Computed values

formula	symmetry	case	method	remark	result
gaseous GaF3	-	-	PBE0-D3(BJ)	-	Ga-F distance (centre to ligand) 1.715 Å; intrinsic atomic orbital charge on the central Ga 1.61 e; Bader charge on the central Ga 2.08 e
gas-phase dissociative ionization e⁻ + GeF4(NMe3) → GeF3(NMe3) + F⁺ + 2 e⁻	-	-	B2GP-PLYP-D3(BJ)//ωB97X-D3(BJ)	not checked against measurements	thermochemical threshold energy at 0 K 22.66 eV
Ge	Fd-3m	slip by 1/6[11-2] on (111), in the glide set, under 3% compressive strain along the plane's normal, counting the work against that constant stress	LDA on r2SCAN geometries	not checked against measurements	unstable stacking fault energy (relaxed only along the normal) 1708 mJ/m²; fault energy after the whole slip (relaxed only along the normal) 90.9 mJ/m²
(2,4-dimethylpentadienyl)(ethylcyclopentadienyl)ruthenium adsorbed on TiN(111), with a full layer of O in the places of the next N	-	coverage 1.08 × 10¹⁴ cm⁻², molecular state	vdW-DF2	an idealized termination; a bond of the surface opens	shortest bond from adsorbate Ru to surface Ti 2.85 Å
silicon	-	Zn_Si-C_Si complex, charge 0, spin 1, about C3v symmetry, nucleus: Si with 4 Si at 2.36 to 2.37 Å, 3.85 Å from the atom with the most spin, mean of 3 alike	r2SCAN on HSE06 geometries	the isotropic part lacks core polarization	isotropic ²⁹Si hyperfine coupling a -5.42 MHz; axial ²⁹Si hyperfine coupling b (A∥ = a + 2b) -1.64 MHz
iridium (Ir)	Fm-3m	substitutional Bi (Ir site) at the 1/2⟨110⟩ dislocation of edge character, Burgers vector b = 1/2⟨110⟩, ξ = ⟨112⟩, glide on (111), linear defect density of 1 per 9.4 Å	r2SCAN on PBEsol geometries	this method missed its lab check in other metals	binding energy to the dislocation (positive if they attract) 2.90 eV
isolated N⁰–Ar⁰ atom pair	-	lowest-energy electronic solution found, interaction potential in units of the bare nucleus–nucleus Coulomb energy	scalar-relativistic r2SCAN	not checked against measurements	screening function (1.4 Å apart) 0.00392; screening function (1.5 Å apart) 0.00332; screening function (1.6 Å apart) 0.00299; screening function (1.8 Å apart) 0.00283; screening function (2 Å apart) 0.00168; screening function (2.2 Å apart) 0.000937
gaseous Zr(allyl)Cl3⁻	-	doublet, anion of: (allyl)trichlorozirconium	ωB97X-D3(BJ)	-	Hirshfeld charge on the Zr atom 0.42 e; Hirshfeld charge on the allyl ligand -0.39 e; least positive Hirshfeld charge on one Cl atom -0.36 e; most positive Hirshfeld charge on one Cl atom -0.32 e; Hirshfeld spin population on the Zr atom 0.54; Hirshfeld spin population on the allyl ligand 0.35
(01-12) InF3 surface	-	reaction In(OCH3)2* + F* → In vacancy + InF(OCH3)2(g) at a top In atom (originally bonded to 6 F), in-plane supercell area: 1.17 nm2	RPBE//r2SCAN+rVV10	not checked against measurements	desorption energy of the etch product 3.18 eV
gas-phase reaction AlCl2(NEt2) → AlCl2 + NEt2	-	-	CCSD(T)//PBE0-D3(BJ)	not checked against measurements	bond dissociation enthalpy at 298 K 391.7 kJ/mol
a-InGaZnO (In:Ga:Zn = 2:1:3)	-	O atom (bonded to 2 Ga and 2 Zn at 1.93 to 2.19 Å), defect-free, melt-quenched sample 2	HSE06 on r2SCAN geometries	such values missed their lab check; a learned potential made the glass	quadrupole coupling C_Q of ¹⁷O 3.56 MHz
gas-phase dissociative ionization e⁻ + SnMe2(iPr) → SnMe(iPr)⁺ + CH3 + 2 e⁻	-	-	r2SCAN-D4//ωB97X-D3(BJ)	not checked against measurements	thermochemical threshold energy at 0 K 8.80 eV
amorphous Si3N4 with 4.3 NH2 and 4.3 NH per nm²	-	reaction [C2F3O2]* + HfCl4 → Cl* + [C2F3O2]HfCl3 at a full inhibitor layer of CF3COOH (bound by CF3COOH + NH2* → C2O2F3* + NH3; 3.4 per nm²), less one molecule per cell,, 1.16 nm² cell	HSE06-D3(BJ)//r2SCAN+rVV10	not checked against measurements; its edge-sharing tetrahedra may be unusually reactive; one patch of a glass that a learned potential made; the slab has a lower form	transition-state energy (relative to the separated reactants) 0.92 eV; activation barrier (from the adsorbed state) 1.98 eV; reaction energy (from the separated reactants to the adsorbed products) 0.07 eV; reaction energy (from the separated reactants to the separated products) 0.33 eV
a-HfO2 with an OH site density of 6.7 sites/nm²	-	pivalic acid adsorbed, 1.19 nm² surface unit cell, gas-phase pressure of 10 Pa	transition-state theory on r2SCAN+rVV10	not checked against measurements; one patch of a glass that a learned potential made	log10 of the equilibrium fractional coverage by the intact molecule, ignoring reactions (250 °C) -0.1
bixbyite In2O3	Ia-3	interstitial Li, charge +1, no free-carrier scattering, 1e20 defects/cm³	r2SCAN + T-matrix and Boltzmann transport	this method missed its lab check on dopants that give free carriers; the defect's scattering is probably a little low	lattice thermal conductivity at 300 K (free paths limited by boundaries to 20 nm) 3.58 W/(m K); lattice thermal conductivity at 300 K (free paths limited by boundaries to 100 nm) 5.95 W/(m K); lattice thermal conductivity at 300 K (free paths limited by boundaries to 1000 nm) 10.1 W/(m K)
beta-gallium(III) oxide	C2/m	V_Ga-Ge_Ga complex, charge -2, on the Ga site with 4 O at 1.84 to 1.87 Å, atom: Ge with 6 O at 1.85 to 1.94 Å, part of the defect	PBEsol ΔSCF on r2SCAN geometries	such values missed their lab check	core-level Ge 2p binding-energy shift (relative to Ge on Ga's site at charge +1) -1.82 eV